Simulation summary

Measurements on Mg2SiO4 (forsterite, Pnma) at ambient pressure find a band gap of 8.7 eV (300 K, normal-incidence specular reflectance). r²SCAN+D3(BJ)-ATM gives magnesium orthosilicate [I-42d, No. 122] (pressure: 6 GPa) a theoretical bandgap energy of 6.0 eV. WC predicts that La2LuY3Bi6 [C2/m, No. 12] has a theoretical bandgap energy of 0.0 eV. LDA predicts that Ta3Li2 [I4/mmm, No. 139] has a theoretical bandgap energy of 0.0 eV. PBEsol+SOC gives rock salt chromium nitride a theoretical bandgap energy of 0.0 eV. revPBE0 predicts that Cu3TaS3Se [R3m] (on the lattice of Cu3VS3Se) has a theoretical bandgap energy of 3.4 eV. HSE predicts that barium telluride [P6_3/mmc, No. 194] has a theoretical bandgap energy of 2.0 eV. PBEsol+DMFT predicts that ordered Mn3GaSn0.5Si1.5 [Cmmm, No. 65] has a theoretical bandgap energy of 0.0 eV. vdW-DF gives SrLaCo [Cmcm, No. 63] a theoretical bandgap energy of 0.0 eV. HISS predicts that Ti3Mo2Pt [P4/mmm] has a theoretical bandgap energy of 0.0 eV. HISS predicts that TaNiGe2 [P4/mmm, No. 123] has a theoretical bandgap energy of 0.0 eV. r²SCANh predicts that ordered In0.5Ga0.5P0.5As0.5 [P3m1, No. 156] has a theoretical bandgap energy of 0.9 eV. HSE06+D3(BJ) gives Pd3TeS3Se2 [P3m1, No. 156] a theoretical bandgap energy of 0.0 eV. HSE gives CaPd2As4 [I4/mmm] a theoretical bandgap energy of 0.0 eV. GGA-PBEsol gives Ca4TaNbN6 [C2] a theoretical bandgap energy of 1.1 eV. N12 predicts that Cd5STe4 [Imm2] has a theoretical bandgap energy of 0.5 eV. LDA gives LuInGa2N4 [P3m1, No. 156] a theoretical bandgap energy of 1.0 eV.